Compound; Symmetry; System; Theory; Remark; Result
Re2Al; I4/mmm; paired Re and Al vacancies; RPBE + transition-state theory with r2SCAN vibrations; "the same calculation in r2SCAN missed its lab check on diffusion in compounds; a lower path may exist"; base-10 logarithm of the point-defect diffusivity (cm²/s) at 300 °C for migration within the basal plane -19.8
HF adsorbed on hydroxylated wurtzite ZnO(10-10), with 3.0 terminal OH, 3.0 bridging OH and 3.0 H2O per nm²; -; coverage 0.75 per nm², intact; RPA+rSE@PBEsol//r2SCAN+rVV10; "not checked against measurements; at best metastable, as a reacted form is lower in r2SCAN+rVV10"; Ead (negative values indicate attraction to the surface) -0.75 eV
substitutional nitrogen impurity (N_O) in an amorphous oxide of In and Ga in the atomic ratio 2:1; -; first coordination shell of the O site before defect formation: Ga 1.85 Å, In 2.17 Å, In 2.18 Å, Ga 2.23 Å; r²SCAN; "a learned potential made the glass; not checked against measurements, and a related check on crystals missed; one site in one model"; "reaction energy Er for occupying the vacant O site from ½N2 (charge state going from 0 to -1, electron chemical potential at the CBM, negative if downhill) 0.22 eV; reaction energy Er for occupying the vacant O site from ½N2 (charge state going from +2 to -1, electron chemical potential at the CBM, negative if downhill) 1.27 eV"
quartz (silica); P3_221; Sc substitutional on Si, total magnetic moment 2 μB for q = +1 and 1 μB for q = 0, metastable configuration at q = +1; HISS; "the same atoms are lower as another defect; such values missed their lab check"; "ΔE_rel at q = +1, initial geometry q = 0 1.29 eV; Huang–Rhys S of the final charge state +1 after a vertical transition at the geometry of charge state 0 23; ħω_eff, charge state q = +1, along the +1/0 configuration coordinate 48 meV; ΔE_rel at q = 0, initial geometry q = +1 1.61 eV; Huang–Rhys S of the final charge state 0 after a vertical transition at the geometry of charge state +1 25; ħω_eff, charge state q = 0, along the +1/0 configuration coordinate 58 meV"
gaseous (CH2SiH2)3; -; name: 1,3,5-trisilacyclohexane; ωB97X-D3(BJ); -; "charge on each CH2 unit by Hirshfeld partitioning -0.17 e; charge on each SiH2 unit by Hirshfeld partitioning 0.17 e"
acid hydrolysis of the Si–C bond in Si(CH2SiH3)F2-CH2SiH3 (a cluster model of SiC or SiCO) by H3O⁺ in aqueous solution; -; 1 M etchant, +3 explicit H2O, direct reaction, no adduct formed; ωB97M-V/SMD//B3LYP-D4; "this method missed its lab check; probably too high, as the hydronium must stay beside the bond"; "activation free energy at 25 °C (largest rise from the reactants or any earlier minimum) 191.6 kJ/mol; per-bond log10 TST rate (rate in s⁻¹) for 1 M etchant at T = 25 °C -20.8; decimal logarithm of the second-order Eyring rate coefficient per bond in dm³ mol⁻¹ s⁻¹ at 25 °C and infinite dilution -20.8"
CdCl2(OH)(H2O)2⁻ (aq); -; TBP geometry, singlet; B3LYP-D4/C-PCM with 12 explicit outer waters; -; "d_avg(Cd–Cl) 2.548 Å; average cadmium–hydroxide bond distance 2.184 Å; mean cadmium–oxygen distance for inner-sphere water ligands 2.425 Å; nHB donated to outer-shell waters 5; total number of HBs accepted from the outer solvating waters 8"
BeO (beryllium oxide); P6_3mc; γ-line for a rigid shift of 1/3[1-100] on the (0001) plane, glide set, εzz = −3% with z normal to the slip plane, energies as enthalpies at the resulting constant σzz; HSE06 on r2SCAN geometries; not checked against measurements; "unstable SFE with out-of-plane relaxation only 1913 mJ/m²; γ-surface energy at the full slip vector, atoms relaxed only perpendicular to the slip plane 114 mJ/m²"
C (carbon); Fd-3m; [100] tensile test at a constant confining pressure of 8 GPa, other stresses relaxed, stress and strain measured from the hydrostatically compressed state; r²SCAN; -; lowest vibrational frequency of a small supercell strained 32.5% in tension (rigid translations removed, imaginary shown as negative) 4.91 THz
Sn-doped polar orthorhombic Hf0.5Zr0.5O2 (Pca2₁) with Sn on 6.25% of cation sites; -; (001) thin film under +2% biaxial strain, one quasirandom Hf15Zr15Sn2O64 supercell; DFT-LDA; not checked against measurements; calculated bandgap (counting any defect levels) 3.62 eV
substitutional Hf on the Ta site in amorphous Ru50Ta50; -; averaged over sites; RPBE on r2SCAN geometries; "not checked against measurements; a learned potential made the glass; only 2 sites gave a value"; ΔE_sub, reference: bulk Hf, bulk Ta -0.28 eV
Co(0001) with 1 ML of H in fcc hollow sites; -; (dimethylamino)trimethylsilane adsorbed, 0.84 nm² supercell; RPBE//r2SCAN+rVV10; not checked against measurements; molecular ΔE_ads (negative for binding) 0.37 eV